Calculated properties

With r2SCAN, we obtain for orthorhombic MgCdS2 (space group Pna21) a specific heat at constant volume at 298 K of 0.448 J/(g K).
Calculations on holes in SiAsSe (space group Pnna) with HSE06+SOC yield a thermopower S with 1e+18 carriers/cm³ at 600 K of 726 μV/K, a thermopower S with 1e+19 carriers/cm³ at 600 K of 528 μV/K, a thermopower S with 1e+20 carriers/cm³ at 600 K of 330 μV/K and a thermopower S with 1e+21 carriers/cm³ at 600 K of 138 μV/K.
Calculations on cubic Al4SbAs3 (space group P-43m) with r2SCAN+rVV10 yield an rms atomic displacement of aluminum per Cartesian direction at 0 K of 0.052 angstrom, an rms atomic displacement of antimony per Cartesian direction at 0 K of 0.038 angstrom and an rms atomic displacement of arsenic per Cartesian direction at 0 K of 0.042 angstrom.
Calculations on free carriers (electrons) in cubic Bi12SnO20 (space group I23) with HSE06+SOC yield a thermopower S with 1e+18 carriers/cm³ at 300 K of -539 μV/K, a thermopower S with 1e+19 carriers/cm³ at 300 K of -342 μV/K, a thermopower S with 1e+20 carriers/cm³ at 300 K of -160 μV/K and a thermopower S with 1e+21 carriers/cm³ at 300 K of -43 μV/K.
With r2SCAN, we obtain for orthorhombic BaCu2CoSe4 (space group Ama2) (at 300 kelvin) a cutoff frequency for 50% of the phonon heat transport of 29 cm^-1 and a cutoff frequency for 90% of the phonon heat transport of 76 cm^-1.
With r2SCAN, we obtain for ZnMn2S4 (space group Fd-3m) a phonon free energy at 50 K of 37 meV/atom, a phonon free energy at 100 K of 34 meV/atom, a phonon free energy at 200 K of 19 meV/atom, a phonon free energy at 298 K of -7 meV/atom, a phonon free energy at 600 K of -127 meV/atom and a phonon free energy at 1000 K of -346 meV/atom.
Calculations on monoclinic Na5SnP3 (space group P21/c) with r2SCAN yield an rms displacement u_rms of P along [100] at T = 298 K of 0.111 angstrom, a b-axis RMS displacement of P at 298 K of 0.116 angstrom and an rms thermal displacement of P atoms parallel to c at 298 K of 0.113 angstrom.
Calculations on orthorhombic lithium thiogallate (LiGaS2) (space group Pna21) with r2SCAN (remark: signs depend on the cell's orientation) yield a SHG coefficient d33 of 9.48 pm/V, a SHG coefficient d31 of -4.51 pm/V and a SHG coefficient d32 of -3.84 pm/V.
Calculations on SrIn2O4 (space group Fd-3m) with r2SCAN yield an E_hull of 60 meV/atom, an E_coh of 4.75 eV/atom and a crystallographic density D_x of 5.96 g/cc.
With r2SCAN, we obtain for monoclinic CuInTeS (space group Cc) a Fröhlich-model mass m* of valence-band holes of 1.0 m0 and an electron effective mass in the Fröhlich model of 0.081 m0.
Calculations on wolframite-type FeVO4 (space group P2/c) with r2SCAN+U and HSE06 yield a static dielectric constant ε_0 of 37.3.
Calculations on Al2SiO5 (space group Pnnm) with r2SCAN yield a fixed-lattice dE_CBM/dT at 300 K of -0.25 meV/K, a zero-point shift ΔE_CBM excluding lattice expansion of -255 meV and a fixed-lattice ΔE_CBM(300 K) of -289 meV.